r2SCAN+D4 run on Cd7ZnS8 (Imm2), neutral Li interstitial, 32-atom cell, from the pure elements (remark: doubtful: it includes the strain energy of another functional's geometry) finished: E_f = -0.57 eV
SevenNet-l3i5 (machine-learned potential) run on La2PtPd5 (No. 55), neutral La-on-Pd antisite defect (site 1 of 3), pure-element reservoirs, 32-atom supercell finished: E_f = 0.65 eV